First-principles data

Sc3Rh2, (0001) thin film, ≈11-Å-thick layer by MS1 => work function 2.76 eV
Ta8Pd (space group I4/mmm), (100) surface, 9.6 Å film by HSE (remark: doubtful: it includes the strain energy of another functional's geometry) => surface energy 3.31 J/m2